First-principles data

We ran r²SCAN on an H atom (of a hydroxyl; nearest O at 0.969 and 2.27 Å; its O has Ga at 1.88 Å (which has 4 O), Zn at 2.07 Å (5 O)) at interstitial H (charge +1; as a hydroxyl; nearest metals Ga at 2.4 Å, Zn at 2.5 Å, Ga at 2.8 Å, Zn at 2.9 Å and Ga at 3.1 Å) in amorphous In-Ga-Zn oxide (In:Ga:Zn = 3:2:1) (remark: such values missed their lab check, which had only other elements; a learned potential made the glass) and found that its ²H C_Q is 0.290 MHz and its asymmetry ηQ of the quadrupole coupling tensor is 0.05.

When an H atom (neighbours Ga at 1.75 Å (which has 4 O), In at 2.02 Å (5 O), In at 2.17 Å (5 O); nearest O at 2.45 and 2.57 Å) at an O vacancy holding one H (charge +1; as H on metal; the missing O was bonded to 2 In and 2 Ga; nearest metals Ga at 2.0 Å, In at 2.0 Å, In at 2.2 Å, Ga at 2.5 Å and Ga at 3.7 Å) in amorphous ternary oxide containing indium and gallium in a mole ratio of 2 to 1 is calculated with HSE06 on r²SCAN geometries (remark: such values missed their lab check, which had only other elements; a learned potential made the glass), the ²H C_Q is -0.041 MHz and the asymmetry ηQ of the quadrupole coupling tensor is 0.28.

We ran r²SCAN on an H atom (neighbours Zn at 1.65 Å (which has 3 O), Zn at 1.89 Å (4 O); nearest O at 2.49 and 2.59 Å) at an O vacancy with one H 2.1 Å away (charge -1; as H on metal; the missing O was bonded to 1 Ga and 2 Zn; the metals nearest to the vacant site are Ga at 1.5 Å, Zn at 1.6 Å, Zn at 1.9 Å, Ga at 3.3 Å and Zn at 3.4 Å) in amorphous In-Ga-Zn oxide (In:Ga:Zn = 1:1:4) (remark: such values missed their lab check, which had only other elements; a learned potential made the glass; it may ionize in a larger cell; metals trap two of the electrons, and in HSE06 such forms are almost never as stable as charge +1) and found that its ²H C_Q is 0.042 MHz and its asymmetry ηQ of the quadrupole coupling tensor is 0.57.

We ran r²SCAN on an H atom (of a hydroxyl; nearest O at 0.972 and 2.59 Å; its O has Zn at 2.11 Å (which has 4 O), In at 2.35 Å (6 O), In at 2.44 Å (6 O)) at interstitial H (charge +1; as a hydroxyl; nearest metals Zn at 2.4 Å, In at 2.8 Å, In at 2.8 Å, In at 2.9 Å and In at 3.2 Å) in amorphous In-Zn oxide (In:Zn = 2:1) (remark: such values missed their lab check, which had only other elements; a learned potential made the glass) and found that its ²H C_Q is 0.288 MHz and its asymmetry ηQ of the quadrupole coupling tensor is 0.02.

When an H atom (of a hydroxyl; nearest O at 1.003 and 1.65 Å; its O has Zn at 2.02 Å (which has 4 O), In at 2.15 Å (6 O), In at 2.26 Å (6 O)) at interstitial H (charge +1; as a hydroxyl; nearest metals Zn at 2.2 Å, Zn at 2.5 Å, In at 2.6 Å, In at 2.6 Å and In at 2.8 Å) in amorphous ternary oxide containing indium and zinc in a mole ratio of 1 to 2 is calculated with r²SCAN (remark: such values missed their lab check, which had only other elements; a learned potential made the glass), the ²H C_Q is 0.185 MHz and the asymmetry ηQ of the quadrupole coupling tensor is 0.06.

We ran r²SCAN on an H atom (of a hydroxyl; nearest O at 0.969 and 2.36 Å; its O has Ga at 2.02 Å (which has 5 O), In at 2.17 Å (6 O), Zn at 2.23 Å (4 O)) at interstitial H (charge -1; as a hydroxyl; nearest metals Ga at 2.5 Å, Zn at 2.7 Å, In at 2.7 Å, Ga at 3.0 Å and In at 3.0 Å) in amorphous In-Ga-Zn oxide (In:Ga:Zn = 1:4:1) (remark: such values missed their lab check, which had only other elements; a learned potential made the glass; it may ionize in a larger cell; metals trap two of the electrons, and in HSE06 such forms are almost never as stable as charge +1; includes a lasting rearrangement of the glass) and found that its ²H C_Q is 0.289 MHz and its asymmetry ηQ of the quadrupole coupling tensor is 0.01.